DFT results

We ran r2SCAN+rVV10 on rev-vdW-DF2 geometries on an ordered monolayer of the carboxylic acid C19H38O2 (R-COOH → RCOO* + ½ H2, R = octadecyl) on clean niobium (110) surface (2-molecule cell, 3.72 molecules/nm²) (remark: not checked against measurements; a carboxylate has bent over, and binds through its carbon too) and found that its reaction energy per molecule relative to the uncoated surface and gas-phase molecules (negative = favorable) is -5.06 eV.
When an ordered monolayer of the phosphonic acid C2H7O3P (R-PO(OH)2 → RPO3H* + ½ H2, R = ethyl) on clean aluminum (111) surface (1-molecule cell, 4.84 molecules/nm²) is calculated with r2SCAN+rVV10 on rev-vdW-DF2 geometries (remark: not checked against measurements), the surface work function prior to functionalisation is 4.20 eV.
We ran PBEsol on HSE06 geometries on Sc on Hf's site next to Si on Hf's site in HfO2 (space group Pca21) (charge 0, spin 1/2, about C1 symmetry, nucleus: O with 3 Hf at 2.01 to 2.22 Å, 2.77 Å from the atom with the most spin) (remark: a lower, rearranged state exists; the electron may be partly the host's own) and found that its isotropic part of the ¹⁷O hyperfine tensor is -4.98 MHz, its ¹⁷O dipolar hyperfine coupling T (A∥ = a_iso + 2T) is -8.30 MHz, its ¹⁷O quadrupole coupling constant is 1.57 MHz and its integrated spin magnetization in the atom's Voronoi volume is 0.051 electrons.
We ran DD-r2SCAN on the Be–vacancy complex (Be_Ga–V_As) in zinc-blende gallium(III) arsenide (magnetic moment 1 μB in charge state +1 and 0 μB in charge state 0, metastable configuration in charge states +1 and 0) (remark: one charge is never the lowest (negative U); such values missed their lab check) and found that its E(q = 0, Req of q = +1) − E(q = 0, Req of q = 0) is 0.73 eV.
We ran hybrid DFT (HSE06) on O vacancy with 2 added F atoms near the amorphous La₂O₃/amorphous SiO₂ interface (a-La₂O₃ side of interface 1, d = 0.5 Å) (remark: one site in one model; this method missed its lab check) and found that its isotropic HFCC (29Si) of the atom with the largest spin population, charge state -1 is -959.9 MHz.
We ran RPBE on S migration in bulk Mo (remark: the same calculation in r2SCAN missed its lab check) and found that its excess energy of S on a substitutional site over the most favorable S configuration there is 0.00 eV and its relative energy of the S interstitial or interstitialcy, referenced to the most stable S state there is 2.49 eV.
We ran RPBE at r2SCAN's lattice on the N–vacancy complex (N_O–V_Al) in rhombohedral lanthanum aluminum oxide (charge state +1, C1 symmetry) and found that its interatomic distance d_N–O from the defect N, averaged over 2 adjacent O atoms is 1.370 Å.
We ran PBEsol on rescaled r2SCAN geometries on an isolated 1.17 nm thick (101) slab of tetragonal ditantalum silicide (space group I4/mcm) ([010] transport at 300 K, 18 atomic layers, two Ta-terminated surfaces with an as-cut outer Ta–Si interlayer distance of 0.34 Å) (remark: not checked against measurements) and found that its ballistic Landauer conductance per width is 4.81 G₀/nm, its ballistic electrical conductance divided by cross-section area is 0.319 ×10¹⁵ S/m², its area-normalized ballistic conductance relative to bulk is 0.807 and its ratio of electrical conductivity to that of the bulk for a common constant relaxation time is 0.394.
When the reaction CH3CHCH2* → CH3CHCH* + H* on Rh(100) is calculated with harmonic transition-state theory on rev-vdW-DF2 (remark: this method missed its lab check on barriers), the decadic logarithm of the forward rate coefficient in s⁻¹ at 200 °C is 10.5, the decadic logarithm of the forward rate coefficient in s⁻¹ at 300 °C is 10.9, the decadic logarithm of the forward rate coefficient in s⁻¹ at 400 °C is 11.2, the 300 °C reverse rate constant per site at unit coverages, log10(k/s⁻¹) is 8.2 and the log10 of the probability of reaction per surface impingement from the gas at 300 °C is 0.0.
When vacancy-assisted Sn migration in cubic titanium monocarbide (space group Fm3̄m) (occupying the C lattice site, associated with a missing C atom) is calculated with DFT (r2SCAN) (remark: not checked against measurements; activation energies built on it missed their lab check), the Em (3D) is 2.87 eV and the energy of the highest solute–vacancy exchange transition state above the lowest-energy solute–vacancy pair is 1.48 eV.
When a Hf atom (bonded to 4 O at 1.97 to 2.20 Å and 1 C at 2.19 Å; bonded to the added C; 2.9 Å into the monoclinic HfO2(001) from the electrode's outer plane) at C on O's site (2.2 Å into the monoclinic HfO2(001) from the electrode's outer plane) in a stack of metal-insulator-metal stack (monoclinic HfO₂(001), TaN(001) electrodes) is calculated with r2SCAN ΔSCF (remark: atoms' shifts narrowly missed their lab check; one small model of the interface; the stack has a lower, rebuilt form; a final state screened by an electron from the metal, up to 1 eV under the poorly screened one; the oxide's binding energies are probably too high), the ΔBE (Hf 4f, Fermi-referenced solid minus vacuum-referenced HfF₄ gas) is -9.30 eV.
When a surface Co atom (bonded to 9 Co, and to P of the adsorbate; 0.1 Å above the adsorbate-free surface's top heavy atom) beside intact adsorbed PH3 on bare Co(0001) surface (at a coverage of 1.19/nm²) is calculated with r2SCAN ΔSCF on r2SCAN+rVV10 geometries (remark: its lab check passed, but had no case like this; at best metastable, as a reacted form is lower; about the mean of a spin-split line), the ΔBE(Co 2p3/2) vs. the substrate peak is -0.06 eV, the Co 2p3/2 BE shift from the substrate line (initial-state part only) is -0.14 eV and the final-state relaxation term in BE(Co 2p3/2) − BE(substrate Co 2p3/2) is 0.08 eV.
We ran r2SCAN+rVV10 on tetragonal P42/nmc Hf₀.₅Zr₀.₅O₂ co-doped with Al on 6.25% of cation sites and Cl on 3.12% of anion sites (σ = 0, single SQS configuration, Hf₁₅Zr₁₅Al₂O₆₂Cl₂) and found that its effective coordination number of oxygen is 3.0, its mean bond length at O sites is 2.102 Å, its effective coordination number of chlorine is 3.4 and its mean bond length at Cl sites is 2.522 Å.
When Si–Si bond oxidation in Si(SiH₃)₂F-SiH₃ (Si cluster model) by aqueous ClO⁻ (with 3 extra water molecules treated explicitly, 1 mol L⁻¹ etchant, oxidation via a multistep mechanism) is calculated with r2SCAN-D4/SMD//B3LYP-D4 (remark: this method missed its lab check; the change with temperature is unreliable; rough, as its top isn't a saddle; only the oxidant's O transfer was searched, and its Cl transfer may be much faster), the log10 of the Eyring rate constant per bond (s⁻¹) at 80 °C and 1 M etchant is 6.0.
When the gas-phase dissociative ionization e⁻ + Hf(OMe)3(OSiMe3) → Hf(OMe)2(OSiMe3)⁺ (rearranged) + OCH3 + 2 e⁻ is calculated with ωB97M-V//ωB97X-D3(BJ) (remark: not checked against measurements), the reaction threshold energy from thermochemistry at 0 K is 10.70 eV.
We ran LAK on r2SCAN geometries on an In atom (neighbours O at 2.10, 2.17, 2.24 and 2.35 Å; nearest metal In at 3.16 Å; 2.08 Å from the defect) with the most spin in its sphere at an O vacancy holding one H (charge 0; as H on metal; the missing O was bonded to 2 In and 1 Ga; nearest metals In at 2.1 Å, Ga at 2.2 Å, In at 2.4 Å, Zn at 3.8 Å and In at 3.9 Å) in a-In–Ga–Zn–O with cation ratio In:Ga:Zn = 10:1:1 (remark: a learned potential made the glass; it may ionize in a larger cell; this form is never the stable one in HSE06) and found that its s-projected atomic spin population (PAW sphere) is 0.171 electrons, its spin-up minus spin-down p occupancy of the atom's PAW sphere is 0.084 electrons and its spin-up minus spin-down d occupation in the atom's PAW sphere is -0.004 electrons.
We ran DFT (r2SCAN) on substitutional Cu on the Ti site at the maximum of the generalized stacking fault energy (GSFE) curve for 1/3[1̄21̄0] slip on the (101̄0) plane in hexagonal titanium (space group P6₃/mmc) (remark: not checked against measurements; this method probably overstates the magnetism) and found that its segregation energy at the site closest to the fault plane (negative = bound) is 0.129 eV and its segregation energy at the lowest-energy site near the fault (negative = bound) is -0.314 eV.
We ran r2SCAN with semicore states on an O atom (bonded to 3 Ga at 1.84 to 2.10 Å) in Ga₂O₃ with an amorphous structure (pristine structure from quench run 8) (remark: such values missed their lab check; a learned potential made the glass) and found that its ¹⁷O quadrupolar coupling constant C_Q is 5.20 MHz.
We ran r2SCAN+rVV10 on trigonal zirconium(IV) sulfide (space group P3̄m1) (1T phase, slip plane (0001), shear direction [11̄00], remaining stresses relaxed to zero) (remark: the indices depend on the axes' setting, which may be turned 180° about c from the usual one) and found that its gap between the layers (at 0% shear strain) is 2.973 Å, its gap between the layers (at 1.4% shear strain) is 2.975 Å, its gap between the layers (at 3.5% shear strain) is 2.986 Å, its gap between the layers (at 7% shear strain) is 3.018 Å, its gap between the layers (at 8.8% shear strain) is 3.038 Å and its gap between the layers (at 10.5% shear strain) is 3.057 Å.
When Si–Si scission by aqueous HF/H₃O⁺ in SiH₂(OH)-SiH₃ (Si cluster model) (3 extra explicit H2O, [preassociated etchant] = 1 M, associative mechanism) is calculated with LC-ωPBE-D3(BJ)/SMD//B3LYP-D4 (remark: this method missed its lab check), the Gibbs free energy of the reactant complex relative to the separated reactants at 25 °C is 28.3 kJ mol⁻¹, the relative Gibbs free energy of TS1 (Si-F bond forming and 3 H transfers, 25 °C, separated reactants set to zero) is 46.2 kJ mol⁻¹, the Gibbs energy of the addition intermediate at 25 °C measured from the isolated reactants is 14.4 kJ mol⁻¹, the ΔG‡ of TS2 for Si–Si scission with 3 H transfers at 25 °C, measured from the separated reactants is 119.7 kJ mol⁻¹ and the free energy of the product complex with respect to the isolated reactants at 25 °C is -91.2 kJ mol⁻¹.
We ran PBEsol with a finer k-mesh on r2SCAN+rVV10 geometries on a polar orthorhombic ZrO₂(111) thin film (space group Pca2_1) with palladium (111) top and bottom electrodes shorted together (6 cation monolayers, single-domain state, abrupt contacts to face-centred cubic Pd strained onto the film, P defined relative to centrosymmetric cubic fluorite) (remark: the same calculation in HSE06 missed its lab check) and found that its electron barrier Φe at the interface with negative bound polarization charge is 1.89 eV, its electron SBH at the interface on the head side of the polarization vector is 1.75 eV, its hole barrier height for polarization directed away from the interface is 1.93 eV and its hole SBH at the interface on the head side of the polarization vector is 2.07 eV.
When an O atom (bonded to 1 In and 2 Ga; 2.85 Å from the defect) at an O vacancy (charge 0; the missing O was bonded to 3 In and 1 Ga; nearest metals In at 2.0 Å, In at 2.1 Å, In at 2.1 Å, Ga at 2.3 Å and Ga at 4.0 Å) in amorphous In-Ga oxide (In:Ga = 2:1) is calculated with HSE06 on r2SCAN geometries (remark: such values missed their lab check; a learned potential made the glass; it may ionize in a larger cell), the ¹⁷O quadrupolar coupling constant C_Q is 5.00 MHz.
We ran DFT-PBEsol on perovskite-phase CaTiO₃ with 1 scandium substituted for titanium and 1 hydrogen interstitial for every 8 formula units (most stable configuration found, fully relaxed, P1 symmetry, pseudocubic a ≤ b ≤ c) (remark: not checked against measurements; the cell is polar, so this may be a frozen ferroelectric's response; includes local shifts around the defects) and found that its ionic dipole moment per unit volume from formal charges is 10.8 μC/cm².
When a short-circuited Mo(110)/wurtzite Al₀.₆₇Sc₀.₃₃N(0001)/Mo(110) capacitor (8 cation planes thick, ordered alloy with zigzag chains of the rarer cation, bcc Mo strained to fit the film, abrupt single-domain model, with 1/3 H added for each outermost cation at its top interface, polarized away from the top interface) is calculated with r2SCAN+rVV10 (remark: the same calculation in HSE06 missed its lab check), the electron barrier Φe at the interface with negative bound polarization charge is 1.09 eV, the electron SBH at the interface on the head side of the polarization vector is 1.41 eV, the hole barrier height for polarization directed away from the interface is 2.22 eV and the hole SBH at the interface on the head side of the polarization vector is 1.90 eV.